{"formula": "amorphous ZrSiO4", "case": "one He atom, at one cell's lowest site, centred 2.78 Å from the nearest atom of the undisturbed glass, closest contact He to O 2.79 Å, at rest", "xc": "r²SCAN+rVV10", "remark": "a learned potential made the glass", "He Bader charge [e]": -0.01, "largest shift in position of a host atom [angstrom]": 0.01, "strain energy of the glass network [eV]": 0.00}
{"formula": "amorphous phase of Si2N2O", "case": "one He atom, saddle-point configuration at one model cell's migration bottleneck, inside a ring containing 7 Si, 6 N and 1 O, centre 1.91 Å from the nearest atom of the guest-free glass, minimum guest–host distance 2.04 Å (He–O)", "xc": "r²SCAN+rVV10", "remark": "a learned potential made the glass", "He Bader charge [e]": -0.04, "largest shift in position of a host atom [angstrom]": 0.15, "strain energy of the glass network [eV]": 0.11}
{"formula": "amorphous organosilicate dielectric (SiCOH) containing one -CH3 group per silicon atom (simulated as Si22C22O33H66)", "case": "one He atom, most stable site in a single supercell, center 2.59 Å from the nearest unperturbed host atom, shortest guest–host distance d(He–H) = 2.63 Å, static", "xc": "r²SCAN+rVV10", "remark": "the glass is a bond-switching model", "He Bader charge [e]": -0.01, "largest shift in position of a host atom [angstrom]": 0.09, "strain energy of the glass network [eV]": 0.00}
{"formula": "Ta", "sg": "Im-3m, No. 229", "case": "He in an interstitial site at the coherent twin boundary with (112) twin plane, with an in-plane translation away from the ideal structure", "xc": "DFT (r2SCAN)", "Bader charge of He at the lowest-energy site in the fault [e]": -0.22, "nearest-neighbor distance of He at the most stable fault site [angstrom]": 1.972, "helium Bader net charge away from the fault (bulk-like site) [e]": -0.22, "shortest bond length of He in the bulk-like region away from the fault [angstrom]": 1.992, "relaxation volume far from the fault [Å3]": 5.8}
{"formula": "BN", "sg": "F-43m, No. 216", "case": "interstitial He atom at an intrinsic stacking fault (ISF) on (111), net charge 0 e", "xc": "DFT (r2SCAN)", "Bader charge of He at the lowest-energy site in the fault [e]": -0.08, "nearest-neighbor distance of He at the most stable fault site [angstrom]": 1.673, "helium Bader net charge away from the fault (bulk-like site) [e]": -0.09, "shortest bond length of He in the bulk-like region away from the fault [angstrom]": 1.621, "relaxation volume far from the fault [Å3]": 4.1}
{"formula": "Ni", "sg": "Fm-3m", "case": "interstitial He, ferromagnetic, most stable site, He next to 4 Ni", "xc": "RPBE", "Bader charge on He [e]": -0.12, "He Bader volume [Å3]": 3.6, "He site moment, m(He) [Bohr magnetons]": 0.01, "total magnetic moment change ΔM with respect to the pristine host [Bohr magnetons]": -0.5}
{"formula": "p-OSG (SiCOH) with 2 CH3 per 3 Si (cell composition Si27C18O45H54)", "case": "one He atom, most stable site in a single supercell, center 3.29 Å from the nearest unperturbed host atom, shortest guest–host distance d(He–O) = 3.29 Å, static", "xc": "r²SCAN+rVV10", "remark": "the glass is a bond-switching model", "He Bader charge [e]": 0.00, "largest shift in position of a host atom [angstrom]": 0.05, "strain energy of the glass network [eV]": 0.00}
{"formula": "amorphous SiO2 of low density", "case": "one He atom, at one cell's lowest site, centred 3.08 Å from the nearest atom of the undisturbed glass, closest contact He to O 3.09 Å, at rest", "xc": "r²SCAN+rVV10", "remark": "the glass is a bond-switching model", "He Bader charge [e]": 0.00, "largest shift in position of a host atom [angstrom]": 0.01, "strain energy of the glass network [eV]": 0.00}
{"formula": "TiSi2", "sg": "Fddd, No. 70", "case": "point defect He_i, lowest-energy site, He coordinated by 1 Ti and 2 Si, host Si pushed off lattice sites", "xc": "DFT (r2SCAN)", "Bader charge on He [e]": -0.13, "He Bader volume [Å3]": 4.3}
{"formula": "amorphous phase of Ta2O5", "case": "one He atom, transition-state structure in the ring of 6 Ta and 6 O forming one cell's limiting constriction, whose centre lies 1.83 Å from the nearest atom of the undistorted network, shortest contact 2.04 Å from guest He to host O", "xc": "r²SCAN+rVV10", "remark": "a learned potential made the glass", "He Bader charge [e]": -0.03, "largest shift in position of a host atom [angstrom]": 0.27, "strain energy of the glass network [eV]": 0.23}
{"formula": "amorphous phase of Al3O3N", "case": "one He atom, saddle-point configuration at one model cell's migration bottleneck, inside a ring containing 5 Al, 1 N and 4 O, centre 1.67 Å from the nearest atom of the guest-free glass, minimum guest–host distance 2.00 Å (He–O)", "xc": "r²SCAN+rVV10", "remark": "a learned potential made the glass", "He Bader charge [e]": -0.06, "largest shift in position of a host atom [angstrom]": 0.43, "strain energy of the glass network [eV]": 0.44}
{"formula": "amorphous phase of Ga2O3", "case": "one He atom, transition-state structure in the ring of 4 Ga and 4 O forming one cell's limiting constriction, whose centre lies 1.59 Å from the nearest atom of the undistorted network, shortest contact 2.06 Å from guest He to host O", "xc": "r²SCAN+rVV10", "remark": "a learned potential made the glass", "He Bader charge [e]": -0.04, "largest shift in position of a host atom [angstrom]": 0.49, "strain energy of the glass network [eV]": 0.44}
{"formula": "ZnSe", "sg": "F-43m, No. 216", "case": "He in an interstitial site at the coherent twin boundary with (111) twin plane, ortho-twin, in the 0 charge state", "xc": "DFT (r2SCAN)", "Bader charge of He at the lowest-energy site in the fault [e]": -0.06, "nearest-neighbor distance of He at the most stable fault site [angstrom]": 2.591, "helium Bader net charge away from the fault (bulk-like site) [e]": -0.06, "shortest bond length of He in the bulk-like region away from the fault [angstrom]": 2.509, "relaxation volume far from the fault [Å3]": 4.4}